PBEsol predicts that the (110) face of SrY<sub>4</sub>Rh<sub>5</sub> (P4/mmm, no. 123) (4.8 Å slab) has a surface energy γ of 1.16 J/m2.
HSE06 predicts that the (110) surface of Pb4SnS5 (I4/m) (13.1 Å film) has a surface energy γ of 0.19 J/m2.
r2SCAN+rVV10 gives the (101) face of MgTi (P4/nmm, no. 129) (8.2 Å slab) a surface energy γ of 1.61 J/m2.
PBEsol gives the (001) face of MgS<sub>2</sub> (Pa-3, no. 205) (9.1 Å slab) a surface energy γ of 0.48 J/m2.
PET-MAD-S 1.6 (machine-learned potential) predicts that the (100) surface of BaCrO4 (Cmcm) (7.7 Å film) has a surface energy γ of 0.27 J/m2.
vdW-DF2 gives the (001) face of Pb<sub>5</sub>SSe<sub>2</sub>Te<sub>2</sub> (Immm, no. 71) (11.0 Å slab) (remark: doubtful: it includes the strain energy of another functional's geometry) a surface energy γ of 0.51 J/m2.
r2SCAN gives the (010) face of ordered ScSe<sub>0.8</sub>S<sub>0.2</sub> (Immm, no. 71) (8.0 Å slab) a surface energy γ of 0.48 J/m2.
SevenNet-0 (machine-learned potential) gives the (11-20) face of RuNiCu<sub>2</sub> (R3m, no. 160) (3.9 Å slab) a surface energy γ of 1.89 J/m2.
HSE06 gives the (11-20) face of Ga<sub>2</sub>AlBAs<sub>4</sub> (R3m, no. 160) (9.6 Å slab) a surface energy γ of 0.54 J/m2.
HISS predicts that the (010) face of Mg<sub>2</sub>CdTe<sub>3</sub> (Cc, no. 9) (13.7 Å slab) (remark: doubtful: it includes the strain energy of another functional's geometry) has a surface energy γ of 0.33 J/m2.
PBEsol predicts that the (11-20) face of η-Ti<sub>3</sub>N<sub>2</sub> (R-3m, no. 166) (8.9 Å slab) has a surface energy γ of 2.88 J/m2.
BLYP predicts that the (10-11) surface of CdCo2F6 (P-31m) (13.2 Å film) (remark: doubtful: it includes the strain energy of another functional's geometry) has a surface energy γ of 0.39 J/m2.
HSE12s predicts that the (100) face of Co<sub>2</sub>PtNi (I4/mmm, no. 139) (5.4 Å slab) (remark: doubtful: it includes the strain energy of another functional's geometry) has a surface energy γ of 1.32 J/m2.
HSE06 gives the (110) face of Cd<sub>2</sub>OS (I-42d, no. 122) (5.8 Å slab) a surface energy γ of 0.53 J/m2.
r2SCAN+D3(BJ)-ATM predicts that the (010) face of Y<sub>6</sub>GaTe<sub>5</sub> (C2/m, no. 12) (12.8 Å slab) has a surface energy γ of 0.82 J/m2.
PBEsol predicts that the (100) face of Ti<sub>2</sub>Mo<sub>2</sub>N<sub>3</sub> (I4/mmm, no. 139) (6.3 Å slab) has a surface energy γ of 1.94 J/m2.
r2SCAN gives the (001) face of LaYBi (I4/mmm, no. 139) (8.9 Å slab) a surface energy γ of 0.76 J/m2.
WC gives the (101) face of PtIn<sub>4</sub> (P4/nbm, no. 125) (6.4 Å slab) (remark: doubtful: it includes the strain energy of another functional's geometry) a surface energy γ of 0.78 J/m2.
r2SCAN+SOC predicts that the (110) face of W<sub>4</sub>Ir<sub>5</sub>Zn (P4/mmm, no. 123) (7.8 Å slab) (remark: doubtful: it includes the strain energy of another functional's geometry) has a surface energy γ of 3.42 J/m2.
PET-OMAD-S (machine-learned potential) gives the (001) face of BaCuSn<sub>2</sub> (Cmcm, no. 63) (6.9 Å slab) a surface energy γ of 0.71 J/m2.
vdW-DF2 gives the (311) face of purple gold (AuAl<sub>2</sub>) (16.3 Å slab) (remark: doubtful: it includes the strain energy of another functional's geometry) a surface energy γ of 0.99 J/m2.
MS1 predicts that the (100) face of ZrTaC<sub>2</sub> (P4/nmm, no. 129) (6.4 Å slab) (remark: doubtful: it includes the strain energy of another functional's geometry) has a surface energy γ of 3.19 J/m2.
PBEsol gives the (001) face of ordered Mg<sub>0.5</sub>Zn<sub>0.5</sub>S (Pnma, no. 62) (20.6 Å slab) a surface energy γ of 0.55 J/m2.
PET-OMat-S (machine-learned potential) predicts that the (10-10) surface of Zr3CoNi2Al3 (P-62m) (5.9 Å film) has a surface energy γ of 1.91 J/m2.